Simulation summary

With DFT-PBE, we obtain for L10 NiFe(101) surface in P4/mmm (thickness t = 16.5 Å) a density of electronic states g(E) within roughly 0.2 eV on either side of the Fermi level of 0.776 states/eV per atom, a near-EF spin polarization of -56.44 % and a largest atomic spin magnetic moment of 2.814 Bohr magnetons.
With DFT-PBE, we obtain for PdAuSn₂ in P3̄m1 a density of electronic states g(E) within roughly 0.2 eV on either side of the Fermi level of 0.327 states/eV per atom and an average Fermi velocity of 10.27 10⁵ m/s.
Calculations on SnSTe in P3m1 with PBEsol+D3(BJ)+SOC yield a density of electronic states g(E) within roughly 0.2 eV on either side of the Fermi level of 0.323 states/eV per atom.
With DFT (LDA), we obtain for an atomically thin sheet of TiSnSSe₃ in Pm (1-layer) a density of electronic states g(E) within roughly 0.2 eV on either side of the Fermi level of 0.199 states/eV per atom.
Calculations on Ni3Sn in Pmmn with DFT-PBEsol (remark: doubtful) yield a density of electronic states g(E) within roughly 0.2 eV on either side of the Fermi level of 0.632 states/eV per atom.
Calculations on W₂Mo(001) surface in I4/mmm (thickness t = 4.7 Å) with DFT-PBEsol yield a density of electronic states g(E) within roughly 0.2 eV on either side of the Fermi level of 2.016 states/eV per atom.
With rVV10, we obtain for a (0001)-oriented film of CoCu₂ (approximately 13 Å thick, {111} in cubic notation, with gold replacing the outermost copper) a density of electronic states g(E) within roughly 0.2 eV on either side of the Fermi level of 0.912 states/eV per atom, a near-EF spin polarization of -64.61 % and a largest atomic spin magnetic moment of 1.671 Bohr magnetons.
With DFT-PBE, we obtain for the (110) surface of MoNiSi in F-43m (4.0 Å film) (remark: doubtful) a density of electronic states g(E) within roughly 0.2 eV on either side of the Fermi level of 0.701 states/eV per atom.
Calculations on AgAl in R3̄m with DFT-PBEsol yield a density of electronic states g(E) within roughly 0.2 eV on either side of the Fermi level of 0.295 states/eV per atom.
With DFT-PBE, we obtain for a (110)-oriented film of HfCd (approximately 9 Å thick, {100} in cubic notation, with lithium replacing the outermost cadmium) a density of electronic states g(E) within roughly 0.2 eV on either side of the Fermi level of 1.041 states/eV per atom.
With PBE+rVV10L, we obtain for WRuN(100) surface in P4/nmm (thickness t = 7.1 Å) a density of electronic states g(E) within roughly 0.2 eV on either side of the Fermi level of 0.665 states/eV per atom.
Calculations on CrMoCN(112̄0) surface in P3m1 (thickness t = 5.6 Å) with DFT-PBE (remark: doubtful) yield a density of electronic states g(E) within roughly 0.2 eV on either side of the Fermi level of 0.689 states/eV per atom.
With DFT-PBE, we obtain for TiPdSi₂ in Pmn2₁ a density of electronic states g(E) within roughly 0.2 eV on either side of the Fermi level of 0.436 states/eV per atom.
With DFT-PBEsol, we obtain for C54 titanium disilicide(001) surface (thickness t = 8.5 Å) a density of electronic states g(E) within roughly 0.2 eV on either side of the Fermi level of 0.775 states/eV per atom.
With DFT-r2SCAN, we obtain for CrB-type niobium monoboride(001) surface (thickness t = 6.3 Å) a density of electronic states g(E) within roughly 0.2 eV on either side of the Fermi level of 0.307 states/eV per atom.
With DFT (LDA), we obtain for a (111)-oriented film of LiZn (thickness ~11 Å, Cd replacing the outermost Li atoms) a density of electronic states g(E) within roughly 0.2 eV on either side of the Fermi level of 0.374 states/eV per atom.